MoPb2 in P6222, (0001) surface, 10.1 Å film by PBEsol -> γ_surf 0.2 J m⁻²
InGa2AsSb2 in P3m1, (11-20) surface, 8.8 Å film by BLYP (remark: doubtful: it includes the strain energy of another functional's geometry) -> γ_surf 0.2 J m⁻²
(101)-oriented Cu2Al3 surface in #139, slab thickness = 5.4 Å by r²SCAN (remark: doubtful: it includes the strain energy of another functional's geometry) -> γ_surf 1.3 J m⁻²
Cd2HgSeTe2 in Imm2, (010) surface, 9.2 Å film by r²SCAN (remark: doubtful: it includes the strain energy of another functional's geometry) -> γ_surf 0.2 J m⁻²
(11-20)-oriented LiMoC2 surface in #166, slab thickness = 4.6 Å by PBEsol -> γ_surf 1.8 J m⁻²
magnesium metagermanate (MgGeO3) in #12, (100) surface, slab thickness = 5.3 Å by PBEsol -> γ_surf 0.9 J m⁻²
(010)-oriented W2MoN3 surface in #8, slab thickness = 4.3 Å by PET-MAD-S 1.6 (machine-learned potential) -> γ_surf 2.3 J m⁻²
Mn3Sn in P63/mmc, (0001) surface, 6.5 Å film by PBE -> γ_surf 1.5 J m⁻²
MgPb in P4/mmm, (110) surface, 13.1 Å film by PBE -> γ_surf 0.4 J m⁻²
(0001)-oriented trigonal tellurium surface, slab thickness = 11.9 Å by PBEsol -> γ_surf 0.3 J m⁻²
MgTiN2 in Pnma, (001) surface, 3.6 Å film by r²SCAN (remark: doubtful: it includes the strain energy of another functional's geometry) -> γ_surf 1.5 J m⁻²
(100)-oriented alpha-cadmium sulphate surface, slab thickness = 16.3 Å by r2SCAN+D3(BJ) -> γ_surf 0.6 J m⁻²